According to WC, the (110) surface of tiemannite (mercury(II) selenide) (8.8 Å slab) has an electron affinity of 4.6 eV.

According to LDA, the (010) surface of Bi1 Li2 S4 Sc1 (C2/m) (3.8 Å slab) has an electron affinity of 3.0 eV.

According to r2SCAN+rVV10, a 2D slab of Bi5 Sb1 Se1 Te8 (Cm) (1-layer) has an electron affinity of 4.4 eV.

According to HSE06@PBE, a 2D slab of S4 Se2 W3 (Cm) (1-layer) (remark: doubtful) has an electron affinity of 3.0 eV.

According to HSE06@PBE, a 2D slab of ordered GeSe0.75Te0.25 (Cmc2_1) (1-layer) has an electron affinity of 3.3 eV.

At the HSEsol level, the (11-20) surface of zinc tin diarsenide (ZnSnAs2) (P3m1) (8.4 Å slab) shows an electron affinity of 4.4 eV.

At the r²SCAN level, a 2D slab of platinum(IV) selenide (PtSe2) shows an electron affinity of 4.3 eV.

In experiments on PbS (Fm-3m), the electron affinity is 4.6 eV (300 K). At the GGA-PBE level, the (001) surface of galena (lead sulphide) (9.0 Å slab) shows an electron affinity of 3.5 eV.

According to r²SCAN, a 2D slab of Br1 I1 Pb1 (R3m) (1-layer) (remark: doubtful) has an electron affinity of 3.9 eV.

Experimentally, SnS (Pnma) has an electron affinity of 3.65 eV (single crystal, 300 K, XPS and IPES). According to LDA, the (110) surface of stannous sulfide (SnS) (Pnma) (9.4 Å slab) has an electron affinity of 4.6 eV.

At the vdW-DF-cx level, the (11-20) surface of C1 Ge3 (P3m1) (7.2 Å slab) shows an electron affinity of 4.1 eV.

According to LDA, the (001) surface of Mg2 O3 Zn1 (Immm) (18.2 Å slab) has an electron affinity of 3.3 eV.

As measured, CuGaSe2 (I-42d) has an electron affinity of 4 eV. According to PBE+D3(BJ), the (110) surface of chalcopyrite CGSe (I-42d) (5.9 Å slab) has an electron affinity of 4.7 eV.

According to GGA-PBE, the (100) surface of sodium tellurate(IV) (Na2TeO3) (Pma2) (15.9 Å slab) has an electron affinity of 1.5 eV.

According to rVV10, a sheet of ThTe2I2 (C2/m) (1 layer) has an electron affinity of 4.2 eV.

At the LDA level, a 2D slab of ordered GaTe0.5S0.5 (remark: doubtful) shows an electron affinity of 4.0 eV.

At the r²SCAN level, a neutral Sn vacancy in a sheet of S6 Sn2 Zr1 (27 atoms per supercell) (remark: doubtful) shows an electron affinity of 5.3 eV.

According to PBE+D3(BJ), a sheet of In5GaSe6 (Cm) (1 layer) (remark: doubtful) has an electron affinity of 4.4 eV.

According to PBE0@PBE, the (11-20) surface of Pb1 S1 Se1 Sn1 (R3m) (6.3 Å slab) has an electron affinity of 3.5 eV.

According to vdW-DF-C09, the (11-20) surface of ordered Sc0.5Al0.5N (P3m1) (8.3 Å slab) has an electron affinity of 2.0 eV.

According to r²SCAN, the (110) surface of cubic barium dichloride (15.5 Å slab) has an electron affinity of 1.0 eV.

According to PBE+D3(BJ), a 2D slab of beta-gallium monotelluride (1-layer) has an electron affinity of 3.8 eV.

At the LDA level, the (11-20) surface of ordered ZnS0.5Se0.5 (P3m1) (7.8 Å slab) shows an electron affinity of 3.9 eV.

According to GGA-PBE, the (110) surface of hafnium(IV) silicate (HfSiO4) (F-43m) (8.7 Å slab) has an electron affinity of 5.2 eV.